Calculated properties

When a surface Ga atom (bonded to 3 As, and to Cl of the adsorbate; 0.4 Å below the adsorbate-free surface's top heavy atom; one of 2 alike) beside intact adsorbed TiCl4 on clean (110)-oriented GaAs surface (θ = 0.74 nm⁻²) is calculated with PBEsol ΔSCF on r2SCAN+rVV10 geometries (remark: its lab check passed, but had no case like this), the core-level Ga 2p3/2 binding-energy shift (relative to the substrate's own line) is 0.30 eV.

We ran HSE06 ΔSCF on r2SCAN+rVV10 geometries on a surface Ga atom (bonded to 3 O, and to C of the adsorbate; 0.1 Å above the adsorbate-free surface's top heavy atom) beside reacted GaMe3 (split into C2H6Ga (on O) and CH3 (on Ga)) on bare β-Ga2O3(010) (coverage 0.73 per nm²) (remark: its lab check passed, but had no case like this; the surface is metastable, as it has a lower form; other products may be lower) and found that its core-level Ga 2p3/2 binding-energy shift (relative to the substrate's own line) is -0.53 eV.